First-principles data

BaAsS2 in P2_1/c was studied in HSE06 with spin–orbit coupling, where its undoped Seebeck coefficient (900 K) equals -336 μV/K.

Hg3SiTe2F6 in C2/m was studied in r2SCAN+rVV10, where its field gradient Vzz (Si) equals 0.26 ×10²¹ V/m² and its field gradient's asymmetry (Si) equals 0.36.